Computed values

| formula | symmetry | case | theory | result |
|---|---|---|---|---|
| InOCl (indium oxychloride) | #59 | - | rev-vdW-DF2 | cell volume per atom 19.8 Å^3/atom |
| TiPt2S3Se3 | #156 | - | rVV10 | electronic density of states near the Fermi level (within about 0.2 eV) 0.170 states/eV per atom; G_VRH 28.64 GPa; isotropic Young's modulus in the Voigt–Reuss–Hill (VRH) scheme 71.24 GPa; C11 148.5 GPa; C12 44.44 GPa; C13 25.84 GPa |
| NaHf2N3 | #164 | biaxially strained by -0.5% in the (0001) plane | vdW-DF3-opt2 | wavenumber of the lowest-lying optical phonon at the Brillouin zone centre (negative if imaginary) 70.01 1/cm |
| CuSnPTe | #160 | - | r2SCAN | cell volume per atom 25.7 Å^3/atom |
| Sn2PtTe6 | #164 | - | r2SCAN+rVV10 | cell volume per atom 29.7 Å^3/atom |
| YAgSeS | #156 | - | rMS-RPBEl | ΔEf -1.25 eV per atom |
| Nb3W2 | #139 | - | HSE06 | cell volume per atom 16.9 Å^3/atom |
| Zr3B4 | #71 | - | r2SCAN-L | cell volume per atom 12.1 Å^3/atom |